Simulation summary

Within GW (G₀W₀@r²SCAN), the cesium vanadium chloride CsVCl6 in F-43m, cubic is found to have a calculated band gap of 3.59 eV.

Cu2Fe2Co2SnGe3 in Pmm2 was studied in PET-OMat-S (machine-learned potential), where its shear modulus (Hill average) equals 73.96 GPa, its Young's modulus (Hill average) equals 186.9 GPa, its highest zone-centre vibration of the computed cell equals 303.4 cm⁻¹, its energy of mixing from CuFeCoGe2 and CuFeCoSn2 in the Pmma structure equals 18.65 meV/atom, its Poisson's ratio (Hill average) equals 0.264 and its longitudinal speed of sound in a polycrystal equals 5.237 km/s.

Indium-site antimony (Sb_In) in L12 Pt3In (1 out of 8) was studied in r²SCAN+D3(BJ)+SOC, where its density of states within about 0.4 eV of the Fermi level equals 0.569 states/eV per atom.

The (110) surface of cesium potassium chromium bromide Cs2KCrBr6 in Fm-3m, cubic (film thickness 7.9 Å) was studied in r²SCAN+rVV10, where its ionization potential equals 6.02 eV.